First-principles data

formula  space group  system  method  remark  surface energy [J/m2]
CuO  P63mc  (10-10) surface, 5.4 Å film  DFT-LDA  -  0.7
ZrGeTe(100)  P4/nmm  t_film = 15.5 Å  DFT-LDA  doubtful: it includes the strain energy of another functional's geometry  1.5